DFT results

Q: What does GGA-PBEsol give for LaSrTeSe (space group #160)?
A: The density of states within about 0.2 eV of the Fermi energy is 0.466 states/eV per atom, the average v_F is 4.973 10⁵ m/s, the G_H is 28.89 GPa, the isotropic Young's modulus in the Voigt–Reuss–Hill (VRH) scheme is 73.30 GPa, the c11 is 89.77 GPa and the c12 is 26.50 GPa.

Q: What does MACE-MPA-0+D3(BJ) (machine-learned potential) give for BiSbSeTe2 (space group #8)?
A: The wavenumber of the lowest-lying optical phonon at the Brillouin zone centre (negative if imaginary) is 38.64 1/cm.

Q: What does r2SCAN+SOC give for an antimony dopant on a sulfur site (SbS) in Hg3CdSTe3 (space group #38) (1 of 4 replaced)?
A: The theoretical E_gap (HOMO-LUMO) is 0.000 eV.

Q: What does r²SCAN give for NbW3 intermetallic (space group #71)?
A: The G_H is 124.9 GPa, the isotropic Young's modulus in the Voigt–Reuss–Hill (VRH) scheme is 326.5 GPa, the ν (Hill average) is 0.307, the longitudinal wave speed c_L in a polycrystal is 5.230 km s⁻¹, the aggregate shear-wave velocity V_S is 2.760 km s⁻¹ and the elastic-constant Debye temperature T_D is 362.2 K.

Q: What does HSE give for a rhodium dopant on an iridium site (RhIr) in IrYAsO (space group #129) (1 of 8 replaced)?
A: The density of states within about 0.4 eV of the Fermi energy is 0.236 states/eV per atom.

Task: estimate the HISS result for HgFr2F2Cl2(001) (space group #139) (8.0 Å thick).
Answer: E_vac − E_CBM 2.2 eV

Task: estimate the MS-PBEl result for a 2D sheet of ReMo2S5Te (space group #8) (layer count 1) (remark: doubtful: it includes the strain energy of another functional's geometry).
Answer: E_f -0.5 eV/atom

Task: estimate the RPA@r2SCAN result for the cobalt nickel boride Co3NiB4 (space group #8).
Answer: enthalpy of mixing ΔH_mix from the Cmcm end members NiB and CoB -0.624 meV atom⁻¹

Q: What does GGA-PBEsol give for a neutral hydrogen interstitial (H_i) in AlIn2N2As (space group #156) (24-atom supercell, referenced to the pure elements)?
A: The ΔE_f is 0.6 eV.

Task: estimate the rVV10 result for a 2D sheet of hafnium tin platinum selenide HfSnPtSe6 (space group #146) (number of layers: 2).
Answer: IP 5.9 eV

Q: What does GGA-PBEsol give for the (001) surface of InCrO3 (space group Pnma) (10.3 Å film) (remark: not the ground state)?
A: The maximum atom-resolved spin moment is 2.446 μB.

Q: What does LDA give for an indium dopant on a hafnium site (InHf) in HfGeO4 (space group #15) (1 of 4 replaced)?
A: The cell spin magnetic moment is 0.996 μB and the maximum atom-resolved spin moment is 0.086 μB.

Task: estimate the GGA-PBEsol result for a (010)-oriented surface of copper mercury indium selenide CuHg2InSe4 (space group #8) (4.2 Å thick).
Answer: E_vac − E_CBM 4.0 eV

Task: estimate the SOGGA result for a (001)-oriented surface of magnesium zirconium antimonide MgZrSb (space group #129) (14.7 Å thick).
Answer: density of states within about 0.2 eV of the Fermi energy 0.309 states/eV per atom

Task: estimate the r²SCAN result for the (001) surface of BaIrIn2 (space group Cmcm) (16.1 Å film).
Answer: work function Φ 3.6 eV

Task: estimate the GGA-PBEsol result for the hafnium tantalum nitride Hf4TaN4 (space group #87).
Answer: K_0 263 GPa